crystal	space group	method	heat of formation [eV per atom]
ScSeS	P1̄, triclinic	r2SCAN	-1.7
Sc₂NiSi₂	C2/m, monoclinic	r2SCAN	-0.9
CsCdBi	P4/nmm, tetragonal	r²SCAN+rVV10	-0.5
MgGeP2	Pna21	r2SCAN	-0.4
BaLaPd₄GeSi₃	P4/mmm, tetragonal	r2SCAN	-0.8
ErRh₄B₄	Ccce, orthorhombic	r2SCAN	-0.6
Ni3Al2Si3	R3m	r2SCAN	-0.5
Ru₄Ir₆Sb₁₁Te₉	P1, triclinic	r²SCAN+rVV10	-0.4
Be4ZrN4	I422	r2SCAN	-1.0
Mg2ScO2(BO3)	P2/m	r2SCAN	-3.1
Nb₂CSe₂	P6₃mc, hexagonal	r²SCAN+rVV10	-0.9
Ba₆La₆RhPd₂₄Zn₈	Pm3̄m, cubic	r2SCAN	-0.7
LaMo6Te8	R-3	r2SCAN	-0.5
Fe₂RuAl₂Si₃	P1̄, triclinic	r2SCAN	-0.4
Y4In2Se7	P21/m	r2SCAN	-1.7
IrO3	Im-3	r2SCAN	-0.5